Computed values

| crystal | space group | system | functional | remark | result | experiment |
|---|---|---|---|---|---|---|
| tetragonal LaPtGe | I4$_{1}$md | (101) slab | r²SCAN | - | specific surface energy 1.24 J/m^2 | - |
| rhabdophane-type yttrium phosphate | - | - | HSE06 | - | calculated E$_{gap}$ 7.26 eV | YPO4 (I41/amd): band gap 8.1 eV |
| monoclinic ordered Sc$_{2}$Te$_{2.5}$Se$_{0.5}$ | C2/m | - | r²SCAN | - | bulk modulus B 39 GPa | - |
| hexagonal Co$_{3}$Si | P6$_{3}$/mmc | - | LDA | - | mass density 8.65 g/cm³; ΔE vs. competing phases 39 meV atom⁻¹; N(E$_{F}$) 1.13 per eV per atom | - |
| orthorhombic yttrium(III) selenide | Fddd | - | r²SCAN+rVV10 | - | shear modulus 29 GPa; elastic modulus (E) 72 GPa | - |
| monoclinic SrRhP | P2$_{1}$/c | - | r²SCAN+rVV10 | - | net magnetic moment μ 0.00 Bohr magnetons per atom | - |
| tetragonal Sr$_{2}$CuGaO$_{3}$S | P4/nmm | - | phonons at Γ and the response to a field (r²SCAN+rVV10) | - | static relative permittivity supplied to AMSET 14.4; ħω_po 48 meV | - |
| rhombohedral barium cyanamide | - | - | HSE06 | - | calculated smallest direct gap 3.28 eV | - |
| tetragonal SrCu$_{4}$Si$_{3}$ | P4/mmm | spin-orbit: if heavy | linear response in r²SCAN | - | λ$_{ep}$ (r2SCAN, with any SOC correction) 0.37 | - |
| tetragonal Ca$_{2}$PbSiN$_{4}$ | I-42m | temperature: 300 | HSE06 | - | c-axis lattice thermal conductivity at room temperature from the Boltzmann transport equation with HSE06 10.28 W/(m K) | - |
| Hg2BeTe3 | Imm2 | - | r²SCAN | - | shear modulus 19 GPa; elastic modulus (E) 51 GPa | - |
| zircon-type ScPO4 | I41/amd | - | r²SCAN | - | r2SCAN-BTE phonon thermal conductivity at room temperature, maximised over all directions 22.28 W/(m K) | - |
| rhombohedral cuprous chromite | R-3m | temperature: 300, grain: 20, mass of: O, mass: 27.0 | Boltzmann equation in r²SCAN+U, with O's mass set to 27 | - | mean relative phonon linewidth at room temperature (BTE, r2SCAN+U, one element's mass changed) 0.82 %; relative coherence contribution to the lattice thermal conductivity at room temperature (BTE, r2SCAN+U, mass of one element modified) 0.23 %; 4ph share of the total scattering rate of heat-carrying phonons at room temperature (r2SCAN+U phonon BTE, mass substitution on one element) 14.9 %; phonon mean free path at 50% cumulative lattice thermal conductivity at room temperature (BTE, r2SCAN+U, one element's mass changed) 56.5 nm | - |
| NaBa3In | Cmcm | - | r²SCAN+rVV10 | - | bulk modulus B 13 GPa | - |
| tetragonal Cu$_{2}$CdSiSe$_{4}$ | I-42m | - | r²SCAN+rVV10 | - | bulk modulus B 71 GPa | - |
| orthorhombic Sc$_{3}$TaN$_{4}$ | Cmmm | - | PBEsol | - | shear modulus 187 GPa; elastic modulus (E) 448 GPa | - |
| tetragonal Zn$_{3}$Mn$_{9}$O$_{16}$ | P-4m2 | - | r²SCAN+rVV10 | the magnetic order is undecided | max. atomic moment 3.89 μB; magnetization 0.19 T; magnetic energy difference ΔE = E$_{other}$ − E$_{FM}$ (lowest-energy other order) -77 meV per magnetic atom | - |
| monoclinic Ca$_{2}$Ni$_{3}$O$_{8}$ | C2/m | - | r²SCAN+U | - | bulk modulus B 147 GPa | - |
| triclinic Zr$_{15}$VO$_{32}$ | P1 | - | HSE06, on the structure from r²SCAN+U | - | high-frequency dielectric constant 4.58 | - |
| tetragonal Ca$_{2}$VO$_{4}$ | I4/mmm | - | r²SCAN | - | optical transmission window width above the lowest-energy plasmon 1.10 eV; hyperbolic window width ΔE 0.95 eV; CIELAB chroma 9; CIE 1976 lightness (L*) 46; a* (CIE 1976 L*a*b*) -8; CIELAB b* -5 | - |
| Mg2ZnTe3 | Cc | temperature: 300 | HSE06 | - | c-axis lattice thermal conductivity at room temperature from the Boltzmann transport equation with HSE06 11.11 W/(m K) | - |
| orthorhombic zinc tin nitride | Pna2$_{1}$ | temperature: 300, mass of: N, mass: 28.0 | Boltzmann equation in the hybrid HSE06, with N's mass set to 28 | - | wave-like tunneling fraction of κ$_{L}$ at room temperature from the HSE06 Boltzmann transport equation with one element's atomic mass altered 0.76 %; four-phonon scattering fraction for heat-carrying phonons at room temperature (BTE, HSE06, one element's mass changed) 5.0 %; 50% heat accumulation mean free path Λ$_{50}$ at room temperature from the Boltzmann transport equation (HSE06, mass substitution on one element) 399.0 nm; lattice thermal conductivity along the a axis at room temperature from the Boltzmann transport equation using HSE06, with the mass of one element altered 37.68 W/(m K); lattice thermal conductivity along the b axis at room temperature from the Boltzmann transport equation in HSE06 with the atomic mass of one element changed 36.04 W/(m K); c-axis lattice thermal conductivity κ$_{l}$ at room temperature from Boltzmann transport with the HSE06 hybrid functional and a modified mass for one element 37.81 W/(m K) | - |
| Ca6ZrO8 | Fm-3m | - | r²SCAN | - | r2SCAN-BTE phonon thermal conductivity at room temperature, maximised over all directions 7.47 W/(m K) | - |
| tetragonal ordered Mg$_{0.5}$Hg$_{0.5}$Te | I-42d | - | r²SCAN | - | calculated smallest direct gap 1.21 eV | - |